Calculated properties

ωB97M-V/C-PCM//B3LYP-D4 with no outer waters predicts that the aqueous equilibrium [Co(H2O)6]²⁺ + C4H5NO4²⁻ ⇌ [Co(C4H5NO4)(H2O)3] + 3 H2O (ligand, in any protonation state: L-aspartate) (remark: the same calculation in ωB97M-V/SMD missed its lab check) has a log10 of the binding constant at 25 °C of 27.5.
r2SCAN-D4/SMD//B3LYP-D4 with 12 explicit outer waters predicts that [Sc(C2O4)(H2O)5]⁺(aq) + C2O4²⁻(aq) ⇌ [Sc(C2O4)2(H2O)3]⁻(aq) + 2 H2O (ligand, in any protonation state: oxalate) (remark: the same calculation in ωB97M-V/SMD missed its lab check; the method's mean absolute error on like measurements is 2.9 log units) has a log10 of the binding constant at 25 °C of 6.2.
PBE0-D3(BJ)/SMD//B3LYP-D4 with 12 explicit outer waters predicts that the binding of C2O4²⁻ to [Fe(C2O4)(H2O)4] in water to give [Fe(C2O4)2(H2O)2]²⁻ and 2 H2O (ligand, in any protonation state: oxalate) (remark: the same calculation in ωB97M-V/SMD missed its lab check; the method's mean absolute error on like measurements is 3.3 log units) has a log10 of the binding constant at 25 °C of 4.0.
ωB97M-V/C-PCM//B3LYP-D4 with no outer waters gives the aqueous-phase reaction [Co(H2O)6]²⁺ + C6H15NO3 → [Co(C6H15NO3)(H2O)2]²⁺ + 4 H2O (ligand, in any protonation state: triethanolamine) (remark: the same calculation in ωB97M-V/SMD missed its lab check) a log10 of the binding constant at 25 °C of 9.4.
r2SCAN-D4/SMD//B3LYP-D4 with 12 explicit outer waters predicts that the aqueous equilibrium [Zn(C3H4N2)2(H2O)4]²⁺ + C3H4N2 ⇌ [Zn(C3H4N2)3(H2O)3]²⁺ + H2O (ligand, in any protonation state: imidazole) (remark: the same calculation in ωB97M-V/SMD missed its lab check; the method's mean absolute error on like measurements is 2.9 log units) has a log10 of the binding constant at 25 °C of 2.8.
r2SCAN-D4/SMD//B3LYP-D4 with 12 explicit outer waters gives the aqueous equilibrium [Ce(H2O)8]³⁺ + C3H6NO3⁻ ⇌ [Ce(C3H6NO3)(H2O)6]²⁺ + 2 H2O (ligand, in any protonation state: L-serinate) (remark: the same calculation in ωB97M-V/SMD missed its lab check; the method's mean absolute error on like measurements is 2.9 log units; Ce's f orbital was held fixed, which can move it by several kJ/mol) a log10 of the binding constant at 25 °C of 7.1.
r2SCAN-D4/SMD//B3LYP-D4 with 12 explicit outer waters predicts that the binding of I⁻ to [RuI(H2O)5]²⁺ in aqueous solution to form [RuI2(H2O)4]⁺ and H2O (remark: the same calculation in ωB97M-V/SMD missed its lab check; the method's mean absolute error on like measurements is 2.9 log units) has a log10 of the binding constant at 25 °C of 2.4.
ωB97M-V/SMD//B3LYP-D4 with 12 explicit outer waters predicts that [Cd(C2H3N3)(H2O)5]²⁺(aq) + C2H3N3(aq) ⇌ [Cd(C2H3N3)2(H2O)4]²⁺(aq) + H2O (ligand, in any protonation state: 1,2,4-triazole) (remark: this method missed its lab check; the method's mean absolute error on like measurements is 2.5 log units) has a log10 of the binding constant at 25 °C of 2.1 and a standard Gibbs energy of reaction at 25 °C of -11.9 kJ/mol.
DLPNO-CCSD(T)/CBS//B3LYP-D4 plus ωB97M-V/SMD solvation with no outer waters predicts that [Ir(H2O)6]³⁺(aq) + C2O4²⁻(aq) ⇌ [Ir(C2O4)(H2O)4]⁺(aq) + 2 H2O (ligand, in any protonation state: oxalate) (remark: the same calculation in ωB97M-V/SMD missed its lab check; the method's mean absolute error on like measurements is 9.5 log units) has a log10 of the binding constant at 25 °C of 31.2.
r2SCAN-D4/SMD//B3LYP-D4 with 12 explicit outer waters predicts that the aqueous-phase reaction [Cu(H2O)6]²⁺ + C10H8N2 → [Cu(C10H8N2)(H2O)4]²⁺ + 2 H2O (ligand, in any protonation state: 2,2′-bipyridine) (remark: the same calculation in ωB97M-V/SMD missed its lab check; the method's mean absolute error on like measurements is 2.9 log units) has a log10 of the binding constant at 25 °C of 14.2.
ωB97M-V/SMD//B3LYP-D4 with 12 explicit outer waters gives the complexation equilibrium [Ga(C5H7O2)(H2O)4]²⁺ + C5H7O2⁻ ⇌ [Ga(C5H7O2)2(H2O)2]⁺ + 2 H2O in water (ligand, in any protonation state: acetylacetonate) (remark: this method missed its lab check; the method's mean absolute error on like measurements is 2.5 log units) a log10 of the binding constant at 25 °C of 11.0 and a standard Gibbs energy of reaction at 25 °C of -62.5 kJ/mol.
r2SCAN-D4/SMD//B3LYP-D4 with 12 explicit outer waters predicts that the complexation equilibrium [Cu(H2O)6]²⁺ + C6H5O3⁻ ⇌ [Cu(C6H5O3)(H2O)4]⁺ + 2 H2O in water (ligand, in any protonation state: maltolate) (remark: the same calculation in ωB97M-V/SMD missed its lab check; the method's mean absolute error on like measurements is 2.9 log units) has a log10 of the binding constant at 25 °C of 10.7.